DFT results

4H-SiC (P63mc) with O on 1.56% of the C sites (7.6×10²⁰ cm⁻³), periodic array of neutral dopants, site beside 4 Si (quasi-cubic), at the undoped r2SCAN lattice, site symmetry m, no spin-orbit coupling; HSE06 on r²SCAN geometries (remark: not checked against measurements; another form is close in energy, and other methods may prefer it); calculated mean energy of the impurity band in the gap (above the valence band edge) 1.11 eV; calculated bottom of the impurity band in the gap (above the valence band edge) 0.95 eV; calculated top of the impurity band in the gap (above the valence band edge) 1.16 eV; filling of the impurity band in the gap 100 %; share on O of the impurity band in the gap 17 %; share on O's neighbors of the impurity band in the gap 38 %
4H-SiC (P63mc) with Se on 1.56% of the C sites (7.6×10²⁰ cm⁻³), periodic array of neutral dopants, site beside 4 Si (hexagonal), at the undoped r2SCAN lattice, site symmetry m, no spin-orbit coupling; r2SCAN meta-GGA (remark: not checked against measurements; another form is close in energy, and other methods may prefer it); calculated mean energy of the impurity band in the gap (above the valence band edge) 2.03 eV; calculated bottom of the impurity band in the gap (above the valence band edge) 1.69 eV; calculated top of the impurity band in the gap (above the valence band edge) 2.17 eV; filling of the impurity band in the gap 100 %; share on Se of the impurity band in the gap 3 %; share on Se's neighbors of the impurity band in the gap 25 %
InGaZnO4 (R3m) with Sb on 4% of the Zn sites (4.9×10²⁰ cm⁻³), crystal with Ga and Zn in separate layers, periodic array of neutral dopants, at the undoped r2SCAN lattice, site symmetry m, no spin-orbit coupling; LAK on r²SCAN geometries (remark: not checked against measurements); calculated mean energy of the impurity band in the gap (above the valence band edge) 1.29 eV; calculated bottom of the impurity band in the gap (above the valence band edge) 1.17 eV; calculated top of the impurity band in the gap (above the valence band edge) 1.33 eV; filling of the impurity band in the gap 100 %; share on Sb of the impurity band in the gap 30 %; share on Sb's neighbors of the impurity band in the gap 48 %
I-doped 2H-MoS2 (P63/mmc, 6.25% of S sites substituted, 2.3×10²¹ cm⁻³), layered bulk, periodic dopants (q = 0), undoped r2SCAN+rVV10 cell, w/o SOC; HSE06 on r²SCAN+rVV10 geometries (remark: not checked against measurements); calculated mean energy of the impurity band in the gap (above the valence band edge) 1.36 eV; calculated bottom of the impurity band in the gap (above the valence band edge) 0.81 eV; calculated top of the impurity band in the gap (above the valence band edge) 1.97 eV; filling of the impurity band in the gap 37 %; share on I of the impurity band in the gap 12 %; share on I's neighbors of the impurity band in the gap 66 %